First-principles data

- V4Mo3Tc(010) surface (space group Pmmm): DFT-r2SCAN surface energy 2.97 J/m²